ordered Cd₀.₅Hg₀.₅S₀.₅Se₀.₅ [R3m, No. 160], (11-20)-oriented surface, 6.5 Å thick film by SevenNet-0 (machine-learned potential) => specific surface energy 0.2 J/m²
Ru [Fm-3m], (001) surface, 9.4 Å film by r2SCAN => electronic density of states near the Fermi level (within about 0.2 eV) 1.393 states/eV per atom